DFT results

| Formula | Symmetry | Case | Theory | Remark | Result |
|---|---|---|---|---|---|
| H scission step AlH2(N(CH3)3)* → AlH(N(CH3)3)* + H* on the (111) facet of Cu | - | - | rev-vdW-DF2 | - | Al-H distance in the transition state (breaking bond) 2.16 Å; magnitude of the transition state's imaginary frequency (rigid slab) 361 cm-1; net Bader charge on the adsorbate in the transition state 0.71 e; zero-point correction to the forward barrier -0.07 eV |
| amorphous gallium zinc oxide (Ga:Zn = 1:5 in atomic ratio) with interstitial hydrogen | - | simulation cell of 150 atoms, sample ID 3 | HSE06 (relaxed in HSE06) + transition-state theory with r2SCAN prefactors | a learned potential made the glass; the activation energy is too high, to judge by measurements | activation energy of the defect's diffusivity (charge +1, 100 to 400 °C) 0.96 eV; log10 of the diffusivity's Arrhenius prefactor in cm²/s (charge +1, 100 to 400 °C) -1.6 |
| Mo(110), with half a layer of O in threefold hollows (2×1) | - | C atom (bonded to 2 H and 2 C; C-C 1.52 Å) of intact adsorbed BuSH, coverage 0.89 per nm² | r2SCAN on r2SCAN+rVV10 geometries | at best metastable, as a reacted form is lower | Bader charge of C (ground state) 0.04 e |
| carborundum (SiC) | #186 | (5,2) stacking fault on (0001), 4H polytype, Zhdanov notation read towards the Si face | HSE06 on r2SCAN geometries | - | step in an electron's potential energy across the fault (going towards the cation face) -0.195 eV |
| bare Mo(110) versus AlN(0001), with NH2 on three in four of the top Al atoms and NH3 on the rest | - | initial uptake of bis(ethylbenzene)molybdenum with no inhibitor, precursor partial pressure 10 Pa | transition-state theory on rev-vdW-DF2//r2SCAN+rVV10 (no better than guessing on published processes) | this method missed its lab check on sticking probabilities; first steps on ideal surfaces, not a film's selectivity; this approach missed its lab check on selectivity; uptake on AlN is rough; uptake on Mo(110) may be too high | log10 of the uptake rate on Mo(110) over that on AlN (150 °C) 16.3; log10 of the uptake rate on Mo(110) over that on AlN (250 °C) 14.5; log10 of the uptake rate on Mo(110) over that on AlN (350 °C) 13.3 |
| amorphous InGaZnO4 | - | Ga atom (bonded to 6 O at 1.92 to 2.22 Å), defect-free, quenched sample 6 | HSE06 on r2SCAN geometries | such values missed their lab check; a learned potential made the glass | quadrupole coupling C_Q of ⁷¹Ga 12.5 MHz |
| dissociation of adsorbed Si(CH3)3(N(CH3)2) into adsorbed Si(CH3)3 and adsorbed N(CH3)2 on W(110) | - | - | rev-vdW-DF2 | this method missed its lab check; only an estimate, as no saddle converged | activation barrier from the adsorbed reactant 0.62 eV; energy of the transition state relative to the gas-phase reactant -0.51 eV |
| monoclinic HfO2 with a (-201) twin boundary | - | - | HSE | from thin grains and few k-points, so it can be tenths of an eV off; the two grains' band edges are offset, which narrows the gap | calculated band gap 5.63 eV; highest occupied level relative to the bulk valence band maximum 0.02 eV; lowest empty level relative to the bulk conduction band minimum -0.01 eV |
| monoclinic gallia | - | point defect Mg_{Ga}, 4i Wyckoff site, 6 O neighbours, mean distance 2.00 Å | HSE | - | distance from the Mg atom to its nearest neighbour, O (charge +1) 1.96 Å; displacement of the Mg atom from the lattice site (charge +1) 0.27 Å; distance from the Mg atom to its nearest neighbour, O (charge 0) 1.98 Å; displacement of the Mg atom from the lattice site (charge 0) 0.11 Å; distance from the Mg atom to its nearest neighbour, O (charge -1) 2.00 Å; displacement of the Mg atom from the lattice site (charge -1) 0.01 Å |
| Si(111) terminated with one Cl per outermost Si atom | - | etch step (*Si)3SiCl + HF(g) → (*Si)2SiClF + *SiH (HF breaking the Si-Si back bond), 1.15 nm² surface cell | r2SCAN+rVV10 | this method missed its lab check on barriers; a higher saddle may lie on the way; other bonds change too | activation barrier (from the adsorbed state) 2.25 eV; transition-state energy (relative to the separated reactants) 2.08 eV; reverse barrier 1.93 eV |
| a-Al2O3 slab with 7.2 surface OH per nm² | - | reaction OH* + PhSH → SPh* + H2O (PhSH = benzenethiol), 1.11 nm² supercell | optB88-vdW//r2SCAN+rVV10 | r2SCAN+rVV10 missed its lab check on barriers; a lower path may exist; one patch of a glass that a learned potential made; the slab has a lower form | activation barrier (from the adsorbed state) 0.86 eV; transition-state energy (relative to the separated reactants) -0.32 eV |
| a 2-atom Rh cluster on α-cristobalite SiO2(101) with 4.9 F per nm² | - | lowest form found, unreacted with the surface | r2SCAN+rVV10 | this method missed its lab check; an atom lies within the surface; rests on an intact structure that is metastable against reacting with the surface; the flat form isn't level | binding energy per atom against isolated adatoms (positive if bound) 0.65 eV; energy to detach one atom as an isolated adatom 1.30 eV |
| c-[CH2CH2CH2CHCH] adsorbed on RuAl(100) with Al termination | - | - | r2SCAN+rVV10//rev-vdW-DF2 | the same calculation in rev-vdW-DF2 missed its lab check on binding energies | harmonic free energy of adsorption at 10 Pa (200 °C) 0.43 eV; harmonic free energy of adsorption at 10 Pa (300 °C) 0.71 eV; harmonic free energy of adsorption at 10 Pa (400 °C) 0.99 eV |
| C2H2 adsorbed on RhAl(110) exposing both Al and Rh atoms | - | - | rev-vdW-DF2 | this method missed its lab check | adsorption energy (negative if bound) -2.38 eV; formation energy (against CH4(g) and H2(g)) 2.13 eV |
| H-precovered Si(001)-(2×1), reaction site excepted, with one Sb atom in the subsurface directly under the site | - | reaction SiH2Cl2(g) → SiH2Cl* + Cl* (dissociative adsorption) at the two atoms of one dimer (bare Si and bare Si), 2.36 nm² surface cell | RPBE//r2SCAN+rVV10 | r2SCAN+rVV10 missed its lab check on barriers | activation barrier (from the adsorbed state) 0.47 eV; transition-state energy (relative to the separated reactants) 0.72 eV; reverse barrier 1.48 eV; overall barrier (largest rise from any state to a later one) 0.72 eV |
| tetragonal (P42/nmc) HfO2 with Sn on 25% of the cation sites | - | stress-free, one quasi-random Hf24Sn8O64 cell | HSE06 on r2SCAN+rVV10 geometries | the same calculation in r2SCAN+rVV10 missed its lab check; the tetragonal cell is distorted, and is tetragonal only on average | energy relative to the polar Pca21 phase 24.3 meV per formula unit |
| transition state for gas-phase ligand exchange between MoOF4 and AlH(CH3)2 to give MoH(O)F3 and Al(CH3)2F | - | elementary reaction 2 of 2 in the spin-singlet route | ωB97X-V | - | magnitude of the imaginary frequency 91 cm-1; total Hirshfeld charge on the first reactant's atoms -0.20 e |
| aqueous-phase Si-H cleavage reaction between HF and the SiH(GeH3)2-H cluster representing SiGe | - | 3 extra explicit H2O, [etchant] = 1 M, associative pathway | ωB97M-V/C-PCM//B3LYP-D4 | this method missed its lab check | Gibbs energy barrier at 25 °C (largest rise from the reactants or any minimum reached first) 99.4 kJ/mol; log10 of the Eyring rate per bond in s⁻¹ (25 °C, 1 mol/L of etchant) -4.6 |
| non-crystalline In-Zn oxide of metal composition In:Zn = 1:1 | - | O atom (of a hydroxyl; neighbours Zn at 2.11 Å (which has 5 O), In at 2.19 Å (6 O), In at 2.40 Å (6 O); H at 0.972 Å; 0.97 Å from the defect) at interstitial H (charge -1; as a hydroxyl; nearest metals Zn at 2.2 Å, Zn at 2.4 Å, In at 2.6 Å, In at 2.6 Å and In at 2.7 Å) | r2SCAN ΔSCF | a learned potential made the glass; metals trap two of the electrons, and in HSE06 such forms are almost never as stable as charge +1; includes a lasting rearrangement of the glass; without the cell's charged background, about 0.2 eV higher per unit of positive charge | core-level O 1s binding-energy shift (relative to its element's mean in the defect-free film) 0.46 eV |
| SiCl3N(CH3)2/RuSi(110) (CsCl-type, Ru/Si-terminated) | - | - | rev-vdW-DF2 | this method missed its lab check | adsorption energy (negative if bound) -0.73 eV; formation energy (against CH4(g), NH3(g), SiH4(g), HCl(g) and H2(g)) -1.82 eV |
| magnesium aluminum oxide spinel | #227 | point defect Mo_{Mg} | HSE | - | distance from the Mo atom to its nearest neighbour, O (charge +4) 1.75 Å; displacement of the Mo atom from the lattice site (charge +4) 0.00 Å; distance from the Mo atom to its nearest neighbour, O (charge +3) 1.82 Å; displacement of the Mo atom from the lattice site (charge +3) 0.01 Å; distance from the Mo atom to its nearest neighbour, O (charge +2) 1.90 Å; displacement of the Mo atom from the lattice site (charge +2) 0.01 Å |
| Si4O5N2/Si(001) interface with a nearby oxygen vacancy | - | 4.7 Å into the amorphous Si4O5N2 from interface 1, total charge +1, reaction: among the atoms of Si-H-Si, a step that breaks Si-H and forms N-H | r²SCAN | one path at one site in one model; a more direct path may be much lower; the products have a lower arrangement; only H's modes are counted; not checked against measurements | zero-point correction to the forward barrier (with hydrogen) -0.084 eV; zero-point correction to the forward barrier (with deuterium) -0.059 eV; zero-point correction to the reverse barrier (with hydrogen) -0.182 eV; zero-point correction to the reverse barrier (with deuterium) -0.129 eV; zero-point correction to the reaction energy (with hydrogen) 0.098 eV; zero-point correction to the reaction energy (with deuterium) 0.069 eV |
| an adlayer of chd on Ru(10-15) | - | 1.35 nm² cell, chd: 1,3-cyclohexadiene | optB88-vdW//rev-vdW-DF2 | not checked against measurements; a forced packing, past saturation | mean adsorption energy per adsorbate (negative if bound) (3.7 per nm²) -1.67 eV |
| CCHCHCHCCHC* → CHCCHCHCHC* + C* on Ir(111) | - | - | harmonic transition-state theory on rev-vdW-DF2 | this method missed its lab check on barriers | log10 of the forward rate constant in s⁻¹ (200 °C) -4.7; log10 of the forward rate constant in s⁻¹ (300 °C) -1.4; log10 of the forward rate constant in s⁻¹ (400 °C) 0.9; log10 of the backward rate constant in s⁻¹ (300 °C, per site at unit coverages) -0.7 |
| single Pt atom on freestanding 1H-phase MoTe2 monolayer with two Te vacancies on opposite faces at nearest sites | - | - | rev-vdW-DF2 on r2SCAN+rVV10 geometries | not checked against measurements; leaving the opening costs more | barrier to pass through the sheet from its deepest site 1.10 eV |
| Pca2₁ ZrO2 with 6.25% Gd on cation sites, compensated by vacancies on 1.56% of O sites | - | (001)-oriented film, ε = -2% (biaxial), one Zr30Gd2O63 special quasirandom structure, monodomain, x1 along the long cell axis, x3 along P referenced to fluorite | LDA | not checked against measurements; the polar phase is strongly distorted | elastic constant C11 278 GPa; elastic constant C22 448 GPa; elastic constant C33 433 GPa; elastic constant C23 174 GPa; elastic constant C13 94 GPa; elastic constant C12 214 GPa |
| SiO2-covered Si(001) (model #2) | - | O atom (bonded to 2 Si at 1.62 to 1.73 Å with an angle of 126°; 2.3 Å from the defect's centre; 0.4 Å into the Si from the interface) at interstitial H (charge -1; 2.5 Å into the Si from the interface) in a stack | r2SCAN ΔSCF on HSE06 geometries | atoms' shifts narrowly missed their lab check; one small model of the interface; includes this model's interface dipole | core-level O 1s binding-energy shift (relative to the mean line inside the amorphous SiO2 without the defect) -2.38 eV |
| bixbyite indium sesquioxide | #206 | point defect N_{i}, q = 0, S = 1/2, approximately C1 symmetry | HSE | - | net spin on all the In atoms 0.03 electrons; net spin on all the N atoms 0.55 electrons; net spin on all the O atoms 0.42 electrons |
| V_N near the Si3N4/GaN interface on the polar faces of GaN | - | GaN (000-1) N-face against Si3N4, interface 2, 3.3 Å into GaN, site bonded to 4 Ga | HSE | one site in one model; a metastable level; this method missed its lab check | vertical level above valence band of GaN (charge +3 to +2) 1.65 eV; relaxation energy after the vertical transition (charge +3 to +2) 0.97 eV; mass-weighted displacement ΔQ between the charge states (+3/+2) 3.8 amu^½ Å |
| first transition state in the aqueous cleavage of the Ge-Si bond of Ge(OSiH3)2(SiH3)-SiH3 (a cluster model of SiGe under its native oxide) by HF | - | 3 further explicit waters, etchant at 1 mol/L, associative path; at this point: Ge-F forms and 2 H transfers | B3LYP-D4/C-PCM | - | Ge-Si distance (bond to the leaving group) 2.387 Å; magnitude of the imaginary frequency 633 cm-1; Ge-F distance (forming bond) 2.347 Å; angle between the forming bond and the bond to the leaving group 78 degrees |
| Ge(100)-(2×1), with one OH and one H on each dimer, and every OH on the same side of the row | - | band of the O-H stretch of OH bonded to Ge (4 modes per cell), 1.3 nm² cell | r2SCAN+rVV10 | - | harmonic wavenumber of the band's lowest mode 3754 cm-1; harmonic wavenumber of the band's highest mode 3763 cm-1 |
| wurtzite Al0.67Sc0.33N with La on 8.33% of the cation sites | - | stress-free, one quasi-random Al28Sc16La4N48 cell, single domain | LDA | not checked against measurements | piezoelectric constant e33 2.65 C/m²; piezoelectric constant e31 -0.68 C/m²; piezoelectric constant e15 -0.46 C/m²; piezoelectric constant e31,f of a clamped film -2.35 C/m² |